Calculated properties

Si(110), with one H on each top Si atom, then modified (added HF: 1.6 per nm²), recoil ejection of SiHF2 from the surface, kick along the outward normal to the group SiHF2 as a whole, which has 1 Si-Si bond to the surface and whose Si lies 0.91 Å below the highest atom, 1.25 nm² cell at 0 K, one trajectory after a recoil of 4.869 eV / r2SCAN molecular dynamics / SiHF$_2$ displacement along the outward normal at t = 14.8 fs 0.540 Å / SiHF$_2$ displacement along the outward normal at t = 29.8 fs 1.02 Å / SiHF$_2$ displacement along the outward normal at t = 47.8 fs 1.52 Å / SiHF$_2$ displacement along the outward normal at t = 70.3 fs 2.01 Å / SiHF$_2$ displacement along the outward normal at t = 103.3 fs 2.51 Å